| Compound | System | Method | Remark | Piezoelectric constant d33 [pm/V] | Piezoelectric constant d31 [pm/V] | Piezoelectric constant d15 [pm/V] | Piezoelectric constant d33,f of a clamped film (along c) [pm/V] |
|---|---|---|---|---|---|---|---|
| wurtzite Ga0.75Sc0.25N with Lu on 16.7% of the cation sites | stress-free, one quasi-random Ga28Sc12Lu8N48 cell, single domain | r2SCAN+rVV10 | this method missed its lab check | 24.8 | -9.3 | -3.2 | 12.34 |